Computed values

rutile GeO₂ (space group P4₂/mnm), (F_O + As_Ge) complex, charge +1, spin 1/2, about Cs symmetry, nucleus: Ge with 6 O at 1.84 to 1.93 Å, 2.84 Å from the atom with the most spin by PBEsol on HSE06 geometries (remark: this charge is never the stable one) => quadrupole coupling eQVzz/h of ⁷³Ge 18.5 MHz, net spin on the atom (in its Voronoi cell) 0.008 electrons
aqueous acid attack by H₃O⁺ on cluster-modeled SiGe (GeH₂(OH)-SiH₃) with hydrolytic Ge-Si bond rupture, 3 further explicit waters, etchant at 1 mol/L, an alternative to the lowest path found, associative path by LC-ωPBE-D3(BJ)/SMD//B3LYP-D4 (remark: this method missed its lab check; rough, as a constrained structure stands in for a saddle; probably too high, as the hydronium must stay beside the bond; ωB97M-V's barriers for Ge and SiGe are far above those from measured etch rates) => Gibbs energy barrier at 25 °C (largest rise from the reactants or any minimum reached first) 212.5 kJ/mol
slab model of the monoclinic Hf₀.₅Zr₀.₅O₂ (1̄11) surface (P21/c, free-standing, 6 cation layers), Hf and Zr in alternate planes, bare, doped with 1 La for Hf and 1 F for O per 44 Å² cell, dopants in the outermost cation layer by PBEsol on r2SCAN+rVV10 geometries (remark: the same calculation in r2SCAN+rVV10 missed its lab check) => segregation energy from the film's middle (negative if favorable) -2.338 eV per La
W (space group Pm3̄n), Br trapped at a vacancy, the lowest of the inequivalent W sites, Br next to 10 W by r2SCAN meta-GGA (remark: rough, from a coarse k-mesh) => relaxation volume 2.1 Å³